Calculated properties

At the r²SCAN+rVV10 level, Cs2ReI2Br4 (I4/mmm) shows a nearest neighbours (Re–Br) of 2.52 Å, a nearest neighbours (Re–I) of 2.73 Å and a nearest neighbours (Cs–Br) of 3.84 Å.